Within MACE-MPA-0 (machine-learned potential), Ni5Al (P-62m) is found to have a frequency of the lowest Γ-point optical mode (negative values denote imaginary frequencies) of 136.3 1/cm. Within BEEF-vdW, a LaNi4In6(100) slab (I-42m) (thickness t = 10.0 Å) is found to have an electronic DOS in a window of about ±0.2 eV centered on the Fermi energy of 0.767 states/eV per atom. A neutral gallium vacancy (V_Ga) in Ti2Ru3Ga (P4/mmm) (supercell size: 24 atoms) was studied in r²SCAN, where its electronic DOS in a window of about ±0.4 eV centered on the Fermi energy equals 0.585 states/eV per atom. Within OFR2, a substitutional aluminum impurity at the silicon site (Al_Si) in Ge5Si (P31m) (substituted fraction x = 1/6) (remark: doubtful: it includes the strain energy of another functional's geometry) is found to have a substitution energy of 0.05 eV. Within HSE06, a substitutional silver impurity at the indium site (Ag_In) (site 1 of 2) in Au4In3Sb (I4/mmm) (substituted fraction x = 1/12) (remark: doubtful) is found to have an electronic DOS in a window of about ±0.4 eV centered on the Fermi energy of 0.280 states/eV per atom. Within HSE06, a neutral sulfur interstitial (S_i) in InCoTiS3 (P2_1/m) (supercell size: 36 atoms) is found to have a net spin magnetic moment per cell of 12 Bohr magnetons and a largest single-site spin moment (m_max) of 2.084 Bohr magnetons. Sr2MgS2I2 (I4/mmm) was studied in HSE06, where its G_VRH equals 18.26 GPa, its Young's modulus (Voigt–Reuss–Hill average) equals 46.89 GPa, its C11 equals 75.59 GPa, its C12 equals 29.71 GPa, its C13 equals 18.71 GPa and its C33 equals 50.22 GPa. MgHfZrZn (P4mm) was studied in PBEsol, where its electronic DOS in a window of about ±0.4 eV centered on the Fermi energy equals 0.718 states/eV per atom. Sb substituting for S (site 2 of 2) in Cd4S3Te (P-4m2) (1 in 12) was studied in r²SCAN (remark: doubtful), where its net spin magnetic moment per cell equals 0.333 Bohr magnetons and its largest single-site spin moment (m_max) equals 0.137 Bohr magnetons. Within HSE06, HfTiInN (P-3m1) is found to have an electronic DOS in a window of about ±0.2 eV centered on the Fermi energy of 0.315 states/eV per atom. Within PBEsol+DMFT, a substitutional indium impurity at the titanium site (In_Ti) (3-fold site) in Ti2Mo2S7Te (P3m1) (substituted fraction x = 1/8) is found to have a maximum dynamically screened moment of a d shell in the paramagnetic state of 0.243 Bohr magnetons and a largest instantaneous d-shell magnetic moment of 1.743 Bohr magnetons. PtBiS (P213) was studied in PET-MAD-S 1.6 (machine-learned potential), where its bulk modulus B equals 95 GPa. Within HISS, a two-dimensional crystal of beta-TeI (layer count 2) is found to have a calculated VBM–CBM gap of 1.86 eV. Experimentally, bulk TeI (β, C2/m) has a band gap of 0.78 eV (single crystal, thermal gap from conductivity, electrical conductivity vs temperature). a FeCo3Pd3(010) slab (Imm2) (thickness t = 7.1 Å) was studied in r²SCAN, where its magnetic moment equals 1.45 Bohr magnetons per atom. Within r²SCAN, a FeTi2Si2(010) slab (C2/m) (thickness t = 7.5 Å) is found to have an average nearest-neighbor distance of 2.377 Å, a film thickness t from the outermost nuclear positions of 6.182 Å and a shortest nearest-neighbor distance of 2.235 Å. Within r2SCAN+D3(BJ), PdNb2Se6 (C2/m) is found to have an electronic DOS in a window of about ±0.4 eV centered on the Fermi energy of 0.181 states/eV per atom. LiCu2TaS4 (P-42m) was studied in LMBJ, where its effective mass of electrons equals 1.41 m₀. A neutral Ta vacancy (11-fold site) in a sheet of Ta2Te3 (30-atom cell) was studied in MS-PBEl, where its electronic DOS in a window of about ±0.4 eV centered on the Fermi energy equals 0.406 states/eV per atom. The (10-10) surface of alpha-UO3 (P-3m1) (16.3 Å film) was studied in N12-SX (remark: doubtful: the step to a band edge, which was taken from another method's bands, may not hold here), where its electron affinity equals 4.74 eV. kyanite (Al2SiO5) (P-1) was studied in evGW0@r2SCAN, where its calculated largest energy gap near the Fermi level equals 9.101 eV and its calculated gap between the highest occupied and lowest unoccupied levels equals 9.101 eV. Measurements on it find a band gap of 9.4 eV (kyanite, 300 K, normal-incidence specular reflectance). Within PBEsol+D3(BJ), a neutral phosphorus vacancy (V_P) (site 4 of 7) in In2Ga2Al3P7 (R3m) (supercell size: 42 atoms) is found to have a calculated gap between the highest occupied and lowest unoccupied levels of 0.000 eV. Y2Ru4BCP2 (C2/m) was studied in PET-OMAD-S (machine-learned potential), where its formation energy equals -0.73 eV atom⁻¹. Within r²SCAN, a CaRhZn(110) slab (Pnma) (thickness t = 11.1 Å) is found to have an electron work function of 3.26 eV. Al substituting for Hg in HgPo (P3121) (1 in 12) was studied in PBEsol (remark: doubtful), where its substitution energy equals -0.03 eV. Mg2Pt5AsP (P4mm) was studied in r²SCAN, where its density ρ equals 13.00 g/cc, its average nearest-neighbor distance equals 2.514 Å, its a-axis length equals 4.121 Å, its c-axis lattice parameter equals 8.497 Å, its avg. distance from P to its 5 NNs equals 2.298 Å and its avg. distance from As to its 5 NNs equals 2.389 Å. a Ti3MoC3(001) slab (Cmcm) (thickness t = 6.4 Å) was studied in LDA, where its calculated VBM–CBM gap equals 0.00 eV. Within r2SCAN+D3(BJ)-ATM, LaRh2B2N (I4/mmm) is found to have an electronic DOS in a window of about ±0.4 eV centered on the Fermi energy of 0.162 states/eV per atom. Within r²SCAN, a substitutional arsenic impurity at the tin site (As_Sn) in SnGe6Si (Pm) (substituted fraction x = 1/4) is found to have an a-axis length of 7.051 Å, a length of lattice vector b of 4.066 Å, a c-axis lattice parameter of 7.027 Å, an average of the 4 shortest interatomic distances from the doping site of 2.495 Å and a change in cell volume per atom of -0.556 %. Within PBEsol, a neutral aluminum vacancy (V_Al) (6-fold site) in Sr3Al11 (Immm) (supercell size: 42 atoms, chemical potential limit: Al-rich) is found to have a formation energy of 0.98 eV. an AlB5N6(100) slab (C2) (thickness t = 11.9 Å) was studied in r²SCAN (remark: doubtful: the cell isn't fully relaxed), where its surface energy equals 2.28 J/m². Within HSE06, Sr2NiCu3Si2 (P3m1) (remark: doubtful: it includes the strain energy of another functional's geometry) is found to have a formation energy of -0.33 eV atom⁻¹. Within PBEsol, a neutral yttrium antisite on the platinum site (Y_Pt) (4-fold site) in Y2CrPt3Si4 (P-4m2) (30 atoms per supercell, pure elements as reference) is found to have a formation energy of 3.74 eV.